Q: What does PBEsol give for gallium nitride [P63mc, No. 186] (wurtzite structure, under a constant hydrostatic pressure of 4 GPa, in tension along [0001], other stresses relaxed, stress and strain counted from the hydrostatic state)?
A: The tensile stress (true) at 15% extension is 38.6 GPa, the tensile stress (true) at 16.2% extension is 38.3 GPa and the tensile stress (true) at 17.5% extension is 37.1 GPa.

Task: estimate the transition-state theory on rev-vdW-DF2//r2SCAN+rVV10 (no better than guessing on published processes) result for the initial uptake of bis(ethylcyclopentadienyl)ruthenium after the inhibitor dichlorodimethylsilane (100 Pa; a layer with a one-molecule gap in each cell wherever it stays) on pristine TiN(100) compared to amorphous Si3N4 bearing NH2 (4.3 nm⁻²) and NH (4.3 nm⁻²) (precursor at 10 Pa) (remark: this method missed its lab check on sticking probabilities; first steps on ideal surfaces, not a film's selectivity; one patch of a glass that a learned potential made; the limits are for a further step that takes 1 s or no time; the slab has a lower form; this approach missed its lab check on selectivity; uptake on TiN(100) may be too high).
Answer: lower bound on log₁₀(r_TiN(100)/r_Si3N4) at 150 °C 18.1, lower bound on log₁₀(r_TiN(100)/r_Si3N4) at 250 °C 14.7, lower bound on log₁₀(r_TiN(100)/r_Si3N4) at 350 °C 12.5, upper limit of log10 of the uptake rate on TiN(100) over that on Si3N4 at 150 °C 21.9, upper limit of log10 of the uptake rate on TiN(100) over that on Si3N4 at 250 °C 17.8 and upper limit of log10 of the uptake rate on TiN(100) over that on Si3N4 at 350 °C 15.1